DFT results

GdPtSn in Pnma by r2SCAN meta-GGA (remark: metallic, and in good metals electrons carry most of the heat) => ratio of bulk modulus to shear modulus 2.59, longitudinal sound velocity v_L 3.85 km s⁻¹, shear wave velocity 1.95 km s⁻¹, Debye-averaged speed of sound 2.18 km s⁻¹, θ_Debye 231 K, amorphous limit of the lattice thermal conductivity 0.55 W/m-K
HfTiCo2Ir2Zn2 in P-4m2 by r2SCAN meta-GGA (remark: metallic, and in good metals electrons carry most of the heat) => ratio of bulk modulus to shear modulus 2.67, longitudinal sound velocity v_L 4.67 km s⁻¹, shear wave velocity 2.33 km s⁻¹, Debye-averaged speed of sound 2.62 km s⁻¹, θ_Debye 323 K, amorphous limit of the lattice thermal conductivity 0.89 W/m-K
Mg2VIr3 in Cmmm by r2SCAN meta-GGA (remark: metallic, and in good metals electrons carry most of the heat) => ratio of bulk modulus to shear modulus 1.80, longitudinal sound velocity v_L 5.02 km s⁻¹, shear wave velocity 2.83 km s⁻¹, Debye-averaged speed of sound 3.15 km s⁻¹, θ_Debye 387 K, amorphous limit of the lattice thermal conductivity 1.0 W/m-K
TiMnB in P-62m by r2SCAN meta-GGA (remark: metallic, and in good metals electrons carry most of the heat) => ratio of bulk modulus to shear modulus 1.21, longitudinal sound velocity v_L 8.39 km s⁻¹, shear wave velocity 5.26 km s⁻¹, Debye-averaged speed of sound 5.80 km s⁻¹, θ_Debye 780 K, amorphous limit of the lattice thermal conductivity 2.1 W/m-K
Cs2AgBiF6 in Fm-3m by r2SCAN meta-GGA => ratio of bulk modulus to shear modulus 3.47, longitudinal sound velocity v_L 3.26 km s⁻¹, shear wave velocity 1.49 km s⁻¹, Debye-averaged speed of sound 1.68 km s⁻¹, θ_Debye 182 K, amorphous limit of the lattice thermal conductivity 0.46 W/m-K
GaTeS3 in P2_1/c by r2SCAN+rVV10 => ratio of bulk modulus to shear modulus 1.54, longitudinal sound velocity v_L 3.27 km s⁻¹, shear wave velocity 1.93 km s⁻¹, Debye-averaged speed of sound 2.13 km s⁻¹, θ_Debye 217 K, amorphous limit of the lattice thermal conductivity 0.46 W/m-K
C10H8Cl2N2S2Sn in C2/c by r2SCAN+rVV10 => ratio of bulk modulus to shear modulus 2.09, longitudinal sound velocity v_L 2.96 km s⁻¹, shear wave velocity 1.60 km s⁻¹, Debye-averaged speed of sound 1.78 km s⁻¹, θ_Debye 226 K, amorphous limit of the lattice thermal conductivity 0.62 W/m-K
LaAgSe2 in P-42_1m by r2SCAN+rVV10 => ratio of bulk modulus to shear modulus 2.85, longitudinal sound velocity v_L 3.64 km s⁻¹, shear wave velocity 1.78 km s⁻¹, Debye-averaged speed of sound 2.00 km s⁻¹, θ_Debye 197 K, amorphous limit of the lattice thermal conductivity 0.44 W/m-K
Cs2LiNd(BO3)2 in Pbcm by r2SCAN meta-GGA => ratio of bulk modulus to shear modulus 2.08, longitudinal sound velocity v_L 4.47 km s⁻¹, shear wave velocity 2.42 km s⁻¹, Debye-averaged speed of sound 2.70 km s⁻¹, θ_Debye 322 K, amorphous limit of the lattice thermal conductivity 0.83 W/m-K
BaTi5O11 (barium pentatitanate) in P2_1/c by r2SCAN meta-GGA => ratio of bulk modulus to shear modulus 1.96, longitudinal sound velocity v_L 7.18 km s⁻¹, shear wave velocity 3.96 km s⁻¹, Debye-averaged speed of sound 4.41 km s⁻¹, θ_Debye 576 K, amorphous limit of the lattice thermal conductivity 1.6 W/m-K
Ru3Al2Si3 in P-1 by r2SCAN meta-GGA => ratio of bulk modulus to shear modulus 1.66, longitudinal sound velocity v_L 7.38 km s⁻¹, shear wave velocity 4.27 km s⁻¹, Debye-averaged speed of sound 4.74 km s⁻¹, θ_Debye 586 K, amorphous limit of the lattice thermal conductivity 1.5 W/m-K
Y6In2C in Fm-3m by r2SCAN meta-GGA (remark: metallic, and in good metals electrons carry most of the heat) => ratio of bulk modulus to shear modulus 1.37, longitudinal sound velocity v_L 4.67 km s⁻¹, shear wave velocity 2.84 km s⁻¹, Debye-averaged speed of sound 3.14 km s⁻¹, θ_Debye 314 K, amorphous limit of the lattice thermal conductivity 0.65 W/m-K
Ta4BS5 in C2/m by r2SCAN meta-GGA (remark: metallic, and in good metals electrons carry most of the heat) => ratio of bulk modulus to shear modulus 1.42, longitudinal sound velocity v_L 4.62 km s⁻¹, shear wave velocity 2.78 km s⁻¹, Debye-averaged speed of sound 3.08 km s⁻¹, θ_Debye 352 K, amorphous limit of the lattice thermal conductivity 0.84 W/m-K
BaRuRhAs2 in I-4m2 by r2SCAN meta-GGA (remark: metallic, and in good metals electrons carry most of the heat) => ratio of bulk modulus to shear modulus 1.92, longitudinal sound velocity v_L 4.41 km s⁻¹, shear wave velocity 2.44 km s⁻¹, Debye-averaged speed of sound 2.72 km s⁻¹, θ_Debye 291 K, amorphous limit of the lattice thermal conductivity 0.67 W/m-K
Sc3PtGa2AlGe2 in Amm2 by r2SCAN meta-GGA (remark: metallic, and in good metals electrons carry most of the heat) => ratio of bulk modulus to shear modulus 1.81, longitudinal sound velocity v_L 5.28 km s⁻¹, shear wave velocity 2.98 km s⁻¹, Debye-averaged speed of sound 3.32 km s⁻¹, θ_Debye 381 K, amorphous limit of the lattice thermal conductivity 0.93 W/m-K
CoZr2S4 in Cm by r2SCAN meta-GGA => ratio of bulk modulus to shear modulus 1.80, longitudinal sound velocity v_L 5.16 km s⁻¹, shear wave velocity 2.91 km s⁻¹, Debye-averaged speed of sound 3.24 km s⁻¹, θ_Debye 359 K, amorphous limit of the lattice thermal conductivity 0.85 W/m-K
SnTaNbO6 in P-31c by r2SCAN meta-GGA => ratio of bulk modulus to shear modulus 2.33, longitudinal sound velocity v_L 4.96 km s⁻¹, shear wave velocity 2.59 km s⁻¹, Debye-averaged speed of sound 2.90 km s⁻¹, θ_Debye 358 K, amorphous limit of the lattice thermal conductivity 0.97 W/m-K
Ni2Pt5B4 in C2/m by r2SCAN meta-GGA (remark: metallic, and in good metals electrons carry most of the heat) => ratio of bulk modulus to shear modulus 2.68, longitudinal sound velocity v_L 3.87 km s⁻¹, shear wave velocity 1.93 km s⁻¹, Debye-averaged speed of sound 2.17 km s⁻¹, θ_Debye 285 K, amorphous limit of the lattice thermal conductivity 0.84 W/m-K
ZrAuIn in F-43m by r2SCAN meta-GGA => ratio of bulk modulus to shear modulus 2.12, longitudinal sound velocity v_L 4.42 km s⁻¹, shear wave velocity 2.38 km s⁻¹, Debye-averaged speed of sound 2.65 km s⁻¹, θ_Debye 280 K, amorphous limit of the lattice thermal conductivity 0.64 W/m-K
NdZnSbO in P4/nmm by r2SCAN meta-GGA => ratio of bulk modulus to shear modulus 2.40, longitudinal sound velocity v_L 3.95 km s⁻¹, shear wave velocity 2.05 km s⁻¹, Debye-averaged speed of sound 2.29 km s⁻¹, θ_Debye 248 K, amorphous limit of the lattice thermal conductivity 0.59 W/m-K
MnSO4 in Pnma by r2SCAN+U => ratio of bulk modulus to shear modulus 1.99, longitudinal sound velocity v_L 5.89 km s⁻¹, shear wave velocity 3.23 km s⁻¹, Debye-averaged speed of sound 3.60 km s⁻¹, θ_Debye 463 K, amorphous limit of the lattice thermal conductivity 1.3 W/m-K
AgCrTiS4 in P2 by r2SCAN meta-GGA => ratio of bulk modulus to shear modulus 2.66, longitudinal sound velocity v_L 4.60 km s⁻¹, shear wave velocity 2.30 km s⁻¹, Debye-averaged speed of sound 2.58 km s⁻¹, θ_Debye 288 K, amorphous limit of the lattice thermal conductivity 0.72 W/m-K
Sr4Pd4O11 in Pm by r2SCAN meta-GGA => ratio of bulk modulus to shear modulus 2.53, longitudinal sound velocity v_L 5.68 km s⁻¹, shear wave velocity 2.89 km s⁻¹, Debye-averaged speed of sound 3.24 km s⁻¹, θ_Debye 410 K, amorphous limit of the lattice thermal conductivity 1.2 W/m-K
Gd2Te4O11 in C2/c by r2SCAN meta-GGA => ratio of bulk modulus to shear modulus 1.51, longitudinal sound velocity v_L 4.11 km s⁻¹, shear wave velocity 2.44 km s⁻¹, Debye-averaged speed of sound 2.70 km s⁻¹, θ_Debye 327 K, amorphous limit of the lattice thermal conductivity 0.83 W/m-K